At the HSE06 ΔSCF on r2SCAN geometries level, substitutional O on the P site next to substitutional O on the P site in ZB InP (charge 0, atom: O with 4 In at 2.20 to 2.70 Å, part of the defect) (remark: such values missed their lab check; one k-point can split like atoms by about 0.3 eV) shows an O 1s core-level shift with respect to O_P in the +1 charge state of -0.85 eV. At the r2SCAN ΔSCF on r2SCAN+rVV10 geometries level, a surface O atom (bonded to 2 La, and to Ti of the adsorbate; level with the adsorbate-free surface's top heavy atom; one of 2 alike) beside the adsorbed product of the step O-H* + O-Ti(NMe2)3* → (O)2Ti(NMe2)2* + HNMe2 (earlier: Ti(NMe2)4 binds at O-H and loses NMe2 as HNMe2) on hydroxylated hexagonal La₂O₃(0001) (10.0 OH/nm²) (adsorbed at an areal density of 0.83/nm²) (remark: its lab check passed, but had no case like this; one of several forms of this termination; the surface is metastable, as it has a lower form; the product may have lower forms; a little less sure, as it converged slowly) shows a binding energy E_b of the oxygen 1s level with respect to the vacuum level of the surface without adsorbates (calibrated to one measured line) of 533.15 eV. According to ωB97X-D3(BJ), the Si(CH₃)₃(OCH₃) + SiCl(OSiH₃)₃ → SiCl(CH₃)₃ + Si(OCH₃)(OSiH₃)₃ transition state (gas phase) (singlet path; second reactant: a molecular model of a chloride; surface modeled: silica) has an absolute frequency of the imaginary mode of 95 1/cm and a Hirshfeld fragment charge (first reactant) of 0.14 e. According to PBEsol on HSE06 geometries, substitutional F on the O site next to substitutional P on the Si site in zircon-type ZrSiO₄ (charge +1, spin 1/2, about Cs symmetry, nucleus: P with 3 O at 1.54 Å, part of the defect and with the most spin) (remark: this charge is never the stable one; the isotropic part lacks core polarization; in a test radical the isotropic part was over 25% off the all-electron value) has a ³¹P isotropic hyperfine interaction a_iso of 2296 MHz and a b(³¹P) (A∥ = a + 2b) of 149 MHz. According to rev-vdW-DF2, the reaction Rh(CH2CHCHCH2)(Cp)* → Rh(CH2CHCCH2)(Cp)* + H* on Rh(211) precovered with 7.3 CO per nm² (simulation cell of 1.78 nm² in the surface plane) has a breaking C-H bond distance at the TS of 1.47 Å, a transition-state imaginary-mode wavenumber with immobile slab atoms, sign dropped of 886 1/cm, a q_Bader(ads) at the TS of 0.61 e and a ZPVE correction to the forward barrier height of -0.16 eV. According to transition-state theory with Eckart tunneling on r2SCAN-D4//ωB97X-D3(BJ), the gas-phase addition Mo((CH3)3CN)2Cl2 + BCl3 → Mo(BCl2NC(CH3)3)((CH3)3CN)Cl3 (remark: not checked against measurements; may be far slower at low pressure) has a decadic logarithm of the reaction rate constant in cm³ per molecule per second at 100 °C in the high-pressure limit of -18.8, a decadic logarithm of the reaction rate constant in cm³ per molecule per second at 200 °C in the high-pressure limit of -18.3, a decadic logarithm of the reaction rate constant in cm³ per molecule per second at 300 °C in the high-pressure limit of -17.9 and a decadic logarithm of the reaction rate constant in cm³ per molecule per second at 400 °C in the high-pressure limit of -17.6. According to PBEsol on HSE06 geometries, an O vacancy with added F (charge +1; 0.9 Å into the amorphous Al2O3 from the interface; nearest its centre are F at 0.0 Å, Al at 1.8 Å and Ga at 1.9 Å) in a stack of amorphous InGaZnO₄ capped with amorphous Al₂O₃ (remark: atoms' shifts narrowly missed their lab check; one small model of the interface; includes a wider rearrangement of the stack; atoms move off their sites) has an O 1s ΔBE due to the defect (initial state, single atom, r = 3.0 Å from the defect centre) of 0.30 eV, an O 1s ΔBE due to the defect (initial state, single atom, r = 3.1 Å from the defect centre) of 0.63 eV, an O 1s ΔBE due to the defect (initial state, single atom, r = 3.2 Å from the defect centre) of 0.31 eV, an Al 2p ΔBE due to the defect (initial state, single atom, r = 3.3 Å from the defect centre) of 1.05 eV, an O 1s ΔBE due to the defect (initial state, single atom, r = 3.4 Å from the defect centre) of 0.57 eV and a Zn 2p ΔBE due to the defect (initial state, single atom, r = 3.5 Å from the defect centre) of -0.06 eV. According to DD-r2SCAN + one-dimensional multiphonon theory with HSE06 coupling, interstitial C in 3C-SiC (F-43m) (net spin 1 μB at charge +1 and 2 μB at charge 0) (remark: a lower electronic state was found; the spin is unsure; from an extrapolated curve; other routes probably dominate; such values missed their lab check badly, and real capture can be far faster) has a direct MPE hole capture cross section at 300 K (initial charge 0) of 2.3e-20 cm². According to PBEsol (partly with r2SCAN force constants) + T-matrix and Boltzmann transport, substitutional Ge on the Zn site in sphalerite ZnTe (neutral charge state, defect density 1×10²⁰ cm⁻³) (remark: the same calculation in r2SCAN missed its lab check; from a small supercell, whose images affect the defect strongly) has a κ_L at 200 K of 9.84 W/(m·K), a κ_L at 400 K of 5.64 W/(m·K) and a κ_L at 600 K of 3.93 W/(m·K). According to HSE06, a substitutional Ga impurity next to the Co interstitial in c-Si (charge 0, spin 1, about C3v symmetry, nucleus: Co with 1 Ga at 2.43 Å and 9 Si at 2.45 to 2.76 Å, part of the defect and with the most spin) (remark: transition-metal guests' couplings missed their lab check; the orbital term is left out, and may be large) has an isotropic hyperfine coupling constant of ⁵⁹Co of -128 MHz and a ⁵⁹Co dipolar hyperfine term A_dip (A_∥ = A_iso + 2A_dip) of 8.59 MHz. According to HISS, Be on Ga's site in beta-Ga2O3 (C2/m) (on the Ga site with 4 O neighbours at a mean 1.84 Å, net spin 2 μB at charge +1 and 1 μB at charge 0) (remark: the same atoms are lower as another defect; from an extrapolated curve; such barriers missed their lab check, and real ones can be far lower) has a classical electron capture barrier at charge +1 from the configuration coordinate diagram of 1.24 eV. According to HISS + one-dimensional multiphonon theory with HSE06 coupling, substitutional Sc on the Si site in sinoite (Si₂N₂O) (M_tot = 1 μ_B at q = 0, M_tot = 0 μ_B at q = -1) (remark: from an extrapolated curve; near or past the s-wave limit, so it only shows fast capture; such values missed their lab check badly, and real capture can be far faster) has a direct MPE hole capture cross section at 300 K (initial charge -1) of 1.8e-12 cm². According to DD-r2SCAN, substitutional C on the O site next to substitutional C on the O site in low quartz (SiO₂) (lowest-energy configuration for each charge state) (remark: the supercell may bias an open shell's anisotropy; depends on the cell's size; not checked against measurements) has a linear strain dependence of the formation energy under in-plane biaxial tension on (001), defect charge -1, Fermi level pinned at the valence band edge of 43 meV/%, a strain derivative of the defect formation energy for uniaxial stress along [100] (tensile strain positive), charge state -1, E_F at the VBM, minimum over defect orientations of -51 meV/% and a max ∂E_form/∂ε for [100] uniaxial stress, tension positive, maximum taken over orientations, charge state q = -1, ε_F = VBM of 77 meV/%. At the GGA-PBEsol level, the band of the antisymmetric C-H stretch of CH3 bonded to N (the higher in wavenumber of 2 such; 3 modes per cell) at the reacting site after the step C-H* + Hf(NMe2)4 → C-Hf(NMe2)3* + HNMe2 on diamond(111), with one H on each top C atom (0.9 nm² cell) (remark: not checked against measurements; the product may have lower forms) shows an IR intensity per cell with the field normal to the surface of 7.1 km/mol. At the HSE06 ΔSCF on r2SCAN+rVV10 geometries level, a surface In atom (bonded to 3 As, and to N of the adsorbate; 0.4 Å below the adsorbate-free surface's top heavy atom) beside intact adsorbed SiMe2(NMe2)2 on clean In₀.₅Ga₀.₅As(110) (adsorbed at an areal density of 0.69/nm²) (remark: its lab check passed, but had no case like this; the alloy is an ordered stand-in) shows an In 3d5/2 core-level shift with respect to the substrate line of 0.15 eV. At the DD-PBE0 on r2SCAN geometries level, an extra Mo atom in amorphous Y2O3 (mean over cells' lowest sites) (remark: not checked against measurements; a learned potential made the glass) shows a (5+/6+) defect level above the top of the valence band of 2.13 eV, a (4+/5+) defect level above the top of the valence band of 2.31 eV and a (3+/4+) defect level above the top of the valence band of 3.20 eV. At the r2SCAN on HSE06 geometries level, substitutional Zr on the Hf site next to an O vacancy in orthorhombic HfO₂ (Pca2₁) (charge -1, spin 1/2, on the O site with 4 Hf at a mean 2.18 Å, about C1 symmetry, nucleus: O with 2 Hf at 2.01 to 2.08 Å and 1 Zr at 2.21 Å, 2.21 Å from the atom with the most spin) (remark: the electron may be partly the host's own; in a test radical the isotropic part was over 25% off the all-electron value) shows an isotropic ¹⁷O HFCC of -12.4 MHz and an anisotropic ¹⁷O hyperfine coupling constant b (A∥ = a + 2b) of -3.94 MHz. According to LAK on r2SCAN geometries, a Zn atom (bonded to 4 O; 2.32 Å from the defect) at interstitial H (charge -1; as a hydroxyl; nearest metals Zn at 2.3 Å, Zn at 2.3 Å, Ga at 2.4 Å, Zn at 2.4 Å and Zn at 2.6 Å) in amorphous Ga-Zn-O with Ga:Zn = 1:5 (remark: such values missed their lab check; a learned potential made the glass; it may ionize in a larger cell; metals trap two of the electrons, and in HSE06 such forms are almost never as stable as charge +1) has a nuclear quadrupole coupling constant C_Q of ⁶⁷Zn of 17.5 MHz. At the HSE06 on r2SCAN+rVV10 geometries level, wurtzite Al0.67Sc0.33N with Hf on 8.33% of the cation sites and C on 8.33% of the anion sites (stress-free, one quasi-random Al28Sc16Hf4C4N44 cell, uniform polarization reversal through the layered hexagonal structure) (remark: not checked against measurements) shows a ΔE_sw (switching barrier) of 69.6 meV per formula unit. At the r2SCAN+rVV10 level, a C atom (bonded to 2 H and 2 C; one of 2 alike) of intact adsorbed (benzene)(1,3-cyclohexadiene)ruthenium on clean (110) surface of tungsten (adsorbed at an areal density of 0.88/nm²) (remark: partly dissociated, with a bond stretched by over 18%) shows a minimum C–H bond length of 1.09 Å, a longest C-H bond distance of 1.10 Å, a C-C bond length (min) of 1.51 Å, a maximum bond distance r_max(C–C) of 1.53 Å and a vertical offset Δz from the highest non-H atom of the pre-adsorption surface of 3.9 Å. According to RPBE on rescaled r2SCAN geometries, carbon trapped by the nickel vacancy in orthorhombic NiSi (Pnma) (C neighbors: 4 Si + 1 Ni, incl. vacancy formation energy, μ(C) = μ(diamond), μ(Ni) = μ(elemental Ni)) (remark: not checked against measurements) has an energy of solution ΔE_sol (ZPE not included) of 3.23 eV. According to r2SCAN+rVV10, a shorted capacitor of polar (Pca21) ZrO2 (001) between Ti-ended TiN(111) electrodes (8 cation planes thick, rock-salt TiN strained to fit the film, abrupt single-domain model, polarization counted from cubic fluorite, with 1/2 F added for each outermost cation at its top interface, polarized away from the top interface, planes counted from the interface that the polarization points away from) (remark: not checked against measurements) has a DOS at the Fermi level in cation layer 1 of 0.18 per eV per cation, a DOS at the Fermi level in cation layer 2 of 0.015 per eV per cation, a DOS at the Fermi level in cation layer 3 of 0.0023 per eV per cation, a DOS at the Fermi level in cation layer 4 of 0.0019 per eV per cation, a DOS at the Fermi level in cation layer 5 of 0.0071 per eV per cation and a DOS at the Fermi level in cation layer 6 of 0.071 per eV per cation. At the r²SCAN level, a Ga atom (with a share of the trapped electrons; neighbours O at 1.94, 1.94 and 1.96 Å; nearest metal Zn at 2.41 Å; 3.87 Å from the defect) at interstitial H (charge -1; as a hydroxyl; nearest metals Zn at 2.4 Å, Ga at 2.5 Å, Ga at 2.6 Å, Zn at 2.6 Å and Ga at 2.9 Å) in amorphous Ga-Zn oxide (Ga:Zn = 1:1) (remark: a learned potential made the glass; metals trap two of the electrons) shows a Δn_s in the atomic sphere relative to the same atom without the defect of 0.15. At the HSE06 on r2SCAN geometries level, a Zn atom (bonded to 4 O at 1.82 to 2.08 Å) in a-InGaZnO (In:Ga:Zn = 1:1:2) (pristine, quenched model 8) (remark: such values missed their lab check; a learned potential made the glass) shows a nuclear quadrupole coupling constant C_Q of ⁶⁷Zn of -25.8 MHz.